Calculations on the hafnium niobium carbide HfNbC2 in P4/nmm, No. 129 with DFT-PBEsol yield a density of 10.59 g/cm³, an energy above competing phases of 21 meV/atom and a states at Fermi level of 0.31 per eV per atom.

With r2SCAN+rVV10, we obtain for the barium silver sulfide Ba6AgS5 in P-3m1, No. 164 a shear modulus of 19 GPa and a Young's modulus of 49 GPa.

With hybrid DFT (HSE06), we obtain for VO2F·H2O in P1, No. 1 a calculated band gap of 3.28 eV.

Calculations on Mg8Hg3Al2Se12S2 in P-4m2, No. 115 with r2SCAN+rVV10 yield a volume of 25.8 Å³ per atom.

Calculations on Pt3Si in C2/m with DFT (r2SCAN) yield a calculated band gap of 0.00 eV.

With hybrid DFT (HSE06), we obtain for Tl2O (thallium(I) oxide) in P-3m1, No. 164 a calculated band gap of 0.95 eV.

With DFT (r2SCAN), we obtain for H at an interstitial site in tantalum rhodium germanide TaRhGe in F-43m, No. 216 (remark: in a cell of 12 atoms) a volume that one added H atom takes up of 2.0 Å³.

Calculations on the sodium vanadium oxide NaV2O4 in Pmmn, No. 59 with r2SCAN+U yield a density of 3.76 g/cm³ and an energy above competing phases of 35 meV/atom.

Calculations on GaSbO4 (gallium antimonate) in I4_1md, No. 109 with r2SCAN+rVV10 yield a bulk modulus of 220 GPa.

With DFT (r2SCAN), we obtain for the (201) facet of LiZnGeO2(BO3) in Pbam, No. 55 a surface energy of 0.86 J/m².

Calculations on the Cu2ZnGeSe2S2 (120) surface in Pmn2_1, No. 31 with DFT (r2SCAN) yield a surface energy of 0.28 J/m².

With DFT (r2SCAN), we obtain for the copper titanium oxide Cu4Ti3O8 in R-3m, No. 166 a magnetic moment of 0.00 μB per atom.

With r2SCAN+rVV10, we obtain for the (101) facet of silver cadmium tin selenide Ag2CdSnSe4 in Pm, No. 6 a surface energy of 0.37 J/m².

Calculations on the calcium yttrium niobium oxide Ca2YNbO6 in P2_1/c, No. 14 with DFT (r2SCAN) yield a magnetic moment of 0.00 μB per atom.

With hybrid DFT (HSE06), we obtain for GaAl(BO3)2 in R-3, No. 148 a calculated band gap of 7.15 eV.

With r2SCAN+rVV10, we obtain for the silver fluoride Ag3F2 in P6_3/mmc, No. 194 a shear modulus of 21 GPa and a Young's modulus of 58 GPa.